Simulation summary

Formula	Symmetry	System	Functional	Remark	Result	lab value
cleavage of the B-N bond of the cluster B(NH2)(OH)-NHB(NH2)2 (BN model) by water with H3PO4 participating, in aqueous media	-	3 additional explicit water molecules, 1 M etchant, associative mechanism	ωB97M-V/SMD//B3LYP-D4	this method missed its lab check; no saddle was found, so a constrained structure stands in for it	first transition-state free energy referenced to the reactants at infinite separation (boron–oxygen bond formation, 25 °C) 32.1 kJ/mol	-
Al(CH3)3* → Al(CH3)2* + CH3* on Mo(321) precovered with 6.3 Br atoms/nm²	-	cell cross-section 1.11 nm^2	rev-vdW-DF2	this method missed its lab check on clean surfaces' barriers; an adsorbed state may be short-lived	forward barrier Ea,fwd, referenced to the adsorbed reactant 0.16 eV	-
GaP	-	Ga-site Ru, most stable geometry for each charge state	HSE06	not checked against measurements	triply degenerate eigenvalue of the elastic dipole tensor (q = +1, EF = Ev, > 0 for dilatation of the crystal) -1.9 eV	-
gaseous Mg(acac)	-	name: (acetylacetonato)magnesium	ωB97M-V//ωB97X-D3(BJ)	not checked against measurements	adiabatic electron affinity 0.65 eV	-
amorphous oxide of In and Ga in the atomic ratio 2:1	-	Ga atom (with a share of the trapped electrons; neighbours O at 1.87, 1.91 and 1.93 Å; nearest metal In at 2.93 Å; 1.49 Å from the defect) at an O vacancy (charge 0; the missing O was bonded to 1 In and 2 Ga; nearest metals Ga at 1.5 Å, In at 2.1 Å, Ga at 2.1 Å, In at 3.0 Å and In at 3.5 Å)	LAK on r2SCAN geometries	such values missed their lab check; a learned potential made the glass	NQCC C_Q for Ga-71 20.0 MHz; electric-field-gradient (EFG) asymmetry η 0.76	-
RhAl	Pm-3m	Sc migration by the vacancy mechanism, on Rh's site, paired with a vacancy of Rh	RPBE on r2SCAN geometries	not checked against measurements; may not be converged with the cell's size	solute–vacancy binding energy (positive = attractive) 0.27 eV	-
α-cristobalite SiO2(101) with a single-silanol density of 4.9 nm⁻²	-	reaction O-SiMe2(OMe)* + H2O → O-SiMe2(OH)* + MeOH (co-reactant's ligand exchange; following O-H* + SiMe2(OMe)2 → O-SiMe2(OMe)* + MeOH; the grafted Si is bonded to one O of the surface), slab area 1.63 nm² per cell	HSE06-D3(BJ)//r2SCAN+rVV10	-	computed E_LUMO − E_HOMO of the thin slab before the step (surface states counted) 7.08 eV; highest occupied orbital energy E_HOMO of the unreacted slab (vacuum level at zero) -8.10 eV; slab LUMO energy relative to vacuum before the reaction step -1.01 eV; computed E_LUMO − E_HOMO of the thin slab in the TS configuration (surface states counted) 6.04 eV; computed E_gap (thin slab, incl. surface states, after reaction, any gas product removed) 7.06 eV; slab HOMO energy vs. vacuum after reaction (any gas-phase product removed) -8.26 eV	-
amorphous In-Ga oxide (In:Ga = 1:5)	-	O atom (neighbours Ga at 1.87 Å (which has 4 O), Ga at 1.89 Å (4 O), In at 2.17 Å (4 O); 6.4 Å from the defect) at an O vacancy holding one H (charge 0; as H on metal; the missing O was bonded to 1 In and 2 Ga; nearest metals Ga at 1.9 Å, In at 2.2 Å, Ga at 2.3 Å, Ga at 3.1 Å and Ga at 3.5 Å)	LAK on r2SCAN geometries	a learned potential made the glass; this form is never the stable one in HSE06	spin-up minus spin-down s-electron count in the atomic PAW sphere 0.007 electrons; atomic p spin population (PAW sphere) 0.049 electrons	-
AlN (10-10) face with all top aluminum sites singly occupied by NH2 and all top nitrogen sites singly occupied by hydrogen	-	C atom (in C3H10AlN2O; bonded to H, O and 2 C) of the adsorbed product of the step N-AlMe(OiPr)* + N2H4 → N-Al(OiPr)(NHNH2)* + CH4 (earlier: AlMe2(OiPr) monomer binds at N-H and loses Me as CH4), adsorption density 1.08 nm⁻²	r2SCAN on r2SCAN+rVV10 geometries	the product may have lower forms	ground-state Bader charge of C 0.62 e; C Bader charge (core-hole state, incl. hole charge) -0.52 e; ΔN_Bader of the adsorbate (core-hole state minus ground state, overestimates charge transfer) 0.11	-
nickel at a coherent Σ3 (111)[1-10] twin boundary in face-centered cubic copper	-	substitutional (Cu replaced), solute loading 1.51 atoms per nm²	r2SCAN	the solute's site lies off the boundary plane	nearest-neighbour Ni–Cu spacing (minimum) 2.51 Å; Bader charge on the nickel solute -0.08 e; normal expansion relative to the clean grain boundary -0.01 Å	-
amorphous In-Ga oxide (In:Ga = 1:1)	-	O atom (neighbours Ga at 1.85 Å (which has 4 O), In at 2.15 Å (5 O), In at 2.22 Å (6 O), In at 2.23 Å (5 O); 1.47 Å from the defect) at an O vacancy (charge +2; the missing O was bonded to 3 In and 1 Ga; nearest metals In at 2.0 Å, In at 2.1 Å, Ga at 2.3 Å, In at 2.5 Å and Ga at 3.3 Å)	HSE06 ΔSCF on r2SCAN geometries	not checked against measurements; a learned potential made the glass; without the cell's charged background, about 0.2 eV higher per unit of positive charge	O 1s BE shift vs. mean O BE of the defect-free film 0.57 eV	-
bare (010)-oriented β-Ga2O3 surface	-	Si atom (in H8NSi3; bonded to 2 H and N, and to O of the surface) of reacted trisilylamine (split into H8NSi3 (on Ga and O) and H (on Ga)), adsorption density 0.73 nm⁻²	HSE06 ΔSCF on r2SCAN+rVV10 geometries	its lab check passed, but had no case like this; the surface is metastable, as it has a lower form; other products may be lower	binding energy Eb of the silicon 2p3/2 level with respect to the vacuum level of the surface without adsorbates (calibrated to one measured line) 107.99 eV	-
2H-MoTe2 (P63/mmc) with V on 3.12% of the Mo sites (4.1×10²⁰ cm⁻³)	-	bulk layered crystal, periodic array of neutral dopants, at the undoped r2SCAN+rVV10 lattice, no spin-orbit coupling	r2SCAN on r2SCAN+rVV10 geometries	not checked against measurements	root-mean-square matrix element for hole scattering by dopants, multiplied by the cell volume, at wavevector transfer 0.89 Å⁻¹ and 0.13 eV from the band edge 60 eV Å³	-
monoclinic ZrO2	P21/c, #14	pair made of a vacant O site and Zr-site La, charge +2, spin 1/2, on the O site with 3 Zr at a mean 2.09 Å, about C1 symmetry, nucleus: Zr with 7 O at 2.04 to 2.62 Å, 2.62 Å from the atom with the most spin	HSE06	the isotropic part is numerically unsure by about 3 MHz; the isotropic part lacks core polarization	isotropic hyperfine parameter a for zirconium-91 2.43 MHz	-
reaction Ti(N(CH3)2)2* → Ti(CH3NCH2)(N(CH3)2)* + H* on Si/Ti-terminated Ti5Si3(0001)	-	-	r2SCAN+rVV10//rev-vdW-DF2	this method puts whole depositions too far uphill; run without spin, with rev-vdW-DF2's change with spin added; the program warned about an electronic state	ΔE of reaction with adsorbates at infinite separation -1.79 eV	-
bixbyite In2O3	Ia-3, #206	pair made of In-site Ti and In-site Ga, charge +1, on the In site with 6 O at 2.13 to 2.23 Å, atom: O with 1 Ti at 1.86 Å and 2 In at 2.21 to 2.26 Å, 1.9 Å from the defect	PBEsol ΔSCF on r2SCAN geometries	such values missed their lab check	O 1s core-electron binding energy shift (ΔCEBE) relative to the pristine lattice 0.10 eV	-
BeSe	F-43m, #216	-	r2SCAN	on a k-mesh that may miss the band edges	computed Eg 3.13 eV	band gap 4.0 eV
ZrC	Fm-3m, #225	solute Ti atoms, Δμi ≤ 0 and vacancy E_f ≥ 0 as the only bounds on the rich limits, no limits from other compounds	RPBE on r2SCAN geometries	the same calculation in r2SCAN missed its lab check; this route is in doubt	equilibrium activation energy for diffusion by the Zr vacancy mechanism, relative to its most stable site (Zr-rich limit) 10.99 eV; equilibrium Ea for Zr-vacancy-assisted diffusion from the ground-state site, C-rich 10.11 eV	-
InAlP2	P-4m2, #115	B interstitial	DD-RSH-CAM	a charge may not be stable; a lower state may be missing; this method missed its lab check	(−/2−) double acceptor level above the valence band 2.31 eV; (−/2−) double acceptor level below the conduction band 0.06 eV	-
rhombohedral LaAlO3	R-3c, #167	pair made of the H interstitial and O-site F, charge 0, atom: O with 2 Al at 1.87 to 1.94 Å and 4 La at 2.34 to 3.15 Å, 2.1 Å from the defect	r2SCAN ΔSCF	such values missed their lab check	O 1s core-electron binding energy shift (ΔCEBE) relative to the pristine lattice -0.41 eV; O 1s initial-state CLS vs. defect-free bulk -0.33 eV; final-state relaxation contribution to the O 1s BE shift from the perfect-lattice value -0.08 eV	-
amorphous InGaZnO4 (cooled at 270 K/ps)	-	Ga atom (bonded to 4 O and 1 H; to 4 O without the defect; 1.85 Å from the defect) at an O vacancy with one H 2.7 Å away (charge -1; as H on metal; the missing O was bonded to 1 In, 1 Ga and 1 Zn; the metals nearest to the vacant site are In at 1.3 Å, Ga at 1.6 Å, Zn at 2.7 Å, In at 3.1 Å and Ga at 3.4 Å)	r2SCAN	such values missed their lab check; a learned potential made the glass; metals trap two of the electrons, and in HSE06 such forms are almost never as stable as charge +1	NQCC C_Q for Ga-71 16.4 MHz; electric-field-gradient (EFG) asymmetry η 0.09	-
AlAs	-	pair made of a vacant Al site and As-site Te, most stable geometry for each charge state	r2SCAN	not checked against measurements	P_min (q = -1, EF at VBM), lowest principal value of the elastic dipole tensor Pij (P > 0 for expansion) -3.5 eV; intermediate principal component of the defect elastic dipole in charge state -1, Fermi energy at the valence-band maximum, positive for a defect that expands the host 0.8 eV; largest principal elastic dipole component, q = -1, Fermi level referenced to and set at the VBM (positive sign for lattice dilation) 2.3 eV	-
the reaction H2O2* → 2 OH* on Pt(111)	-	-	rev-vdW-DF2	not checked against measurements	ΔE of reaction with adsorbates at infinite separation -1.65 eV	-
the reaction Al(N(CH3)2)2(acac)* → Al(N(CH3)2)(acac)* + N(CH3)2* on Al-terminated Ni2Al3(10-11)	-	acac: acetylacetonate	optB88-vdW//rev-vdW-DF2	the same calculation in rev-vdW-DF2 missed its lab check	forward barrier Ea,fwd, referenced to the adsorbed reactant 0.53 eV; transition-state energy relative to the gas-phase reactant -3.20 eV	-